First-principles data

compound, symmetry, system, theory, remark, result
Ta4WMoRu2, Amm2, -, GGA-PBEsol, -, lowest optical phonon at the zone centre (negative if imaginary) 106.0 cm⁻¹; electron-phonon coupling constant λ 0.199; electrons' mean free path at 300 K 17.63 nm
SbOCl2Br, C2/m, -, HSE06+D3(BJ), -, formation energy -0.85 eV per atom
Rb2AgRhH6, P-3m1, -1.5% isotropic strain within the (0001) plane, r²SCAN, -, strain normal to the (0001) plane 0.029 %
Heusler ScNi2In, -, -, LAK, -, density of states within about 0.2 eV of the Fermi level 0.631 states/eV per atom; mean Fermi velocity 4.867 10⁵ m/s
ilmenite-type MgGeO3, R-3, -, HSE, -, lowest optical phonon at the zone centre (negative if imaginary) 205.6 cm⁻¹
AlB2N3, Imm2, at p = 4 GPa, GGA-PBEsol, without LO-TO splitting, highest zone-center phonon frequency 959 cm⁻¹
In2Al3As3Sb2, Imm2, -, GGA-PBEsol, without LO-TO splitting, highest zone-center phonon frequency 345 cm⁻¹
Al8P5Sb3, Pm, "+2.25% biaxial strain in the (010) plane, other dimensions held", HSE, -, "computed smallest direct gap 1.134 eV; energy relative to the unstrained cell 12.86 meV/atom; mean in-plane stress, positive in tension 3.739 GPa"
Mg2STe, R3m, -, r²SCAN, -, volume 27.9 Å³ per atom
YCrO3, R-3c, in the unit cell of LaCrO3, GGA-PBEsol, -, lowest optical phonon at the zone centre (negative if imaginary) -138.7 cm⁻¹
Au4Si, I-42m, -, GGA-PBEsol, -, density of states within about 0.2 eV of the Fermi level 0.127 states/eV per atom
Au3AgNi2, P4/mmm, -, r2SCAN+rVV10, -, net magnetic moment 0.15 μB per atom
LiSbF6, Fm-3m, -, GGA-PBEsol, -, bulk modulus 30 GPa
rhombohedral Ni3Se2, R32, -, DFT-LDA, -, density of states within about 0.2 eV of the Fermi level 0.422 states/eV per atom
AgTlGeF6, P312, -, HSE, -, lowest optical phonon at the zone centre (negative if imaginary) 23.90 cm⁻¹
CaWO4, P2/c, +0.8% biaxial strain in the (100) plane, vdW-DF-cx, -, "energy relative to the unstrained cell 0.905 meV/atom; mean in-plane stress, positive in tension 1.436 GPa"